First-principles data

| compound | system | functional | remark | result |
|---|---|---|---|---|
| amorphous SiO2 with 4.1 OH per nm² | reaction Mo(cht)(CO)3 → Mo(cht)(CO)2* + CO (Mo(cht)(CO)3 = tricarbonyl(cycloheptatriene)molybdenum) at a full inhibitor layer of bis(dimethylamino)dimethylsilane (bound by SiMe2(NMe2)2 + H* → SiC4H12N* + C2H7N; 2.1 per nm²), 1.45 nm² cell | rev-vdW-DF2//r2SCAN+rVV10 | not checked against measurements; an unconfirmed saddle; one patch of a glass that a learned potential made; other bonds change too; the slab has a lower form | energy of the transition state with respect to the separated reactants 1.69 eV; Ea from the adsorbed state 2.46 eV; ΔETS, inhibited minus uninhibited surface, each at its best site 0.86 eV |
| clean (0001) surface of ruthenium | reaction [C4H10O3P]H* + HfCl4 → [C4H10O3P]HfCl3* + HCl at a full inhibitor layer of butylphosphonic acid (bound by BuPO3H2 → PC4H10O3* + ½ H2; 5.7 per nm²), less one molecule per cell,, 1.57 nm² cell | r2SCAN+rVV10 | not checked against measurements; the reference layer relaxed to a lower form; the top may be a constrained point on the way into the layer | energy of the transition state with respect to the separated reactants 1.01 eV |
| amorphous Si3N4 with 4.3 NH2 and 4.3 NH per 100 Å² of surface | reaction N-H* + Ru(tmm)(CO)3 → N-Ru(CO)3(tmm·H)* (Ru(tmm)(CO)3 = tricarbonyl(trimethylenemethane)ruthenium) at a full inhibitor layer of HCOOH (bound by HCOOH + NH2* → CHO2* + NH3; 4.3 per nm²), less one molecule per cell,, 1.16 nm² cell | rev-vdW-DF2//r2SCAN+rVV10 | not checked against measurements; from a constrained structure, not a true saddle; its edge-sharing tetrahedra may be unusually reactive; one patch of a glass that a learned potential made; the slab has a lower form; the true top may be higher | energy of the transition state with respect to the separated reactants 0.88 eV; Ea from the adsorbed state 1.41 eV; ΔETS, inhibited minus uninhibited surface, each at its best site 0.49 eV |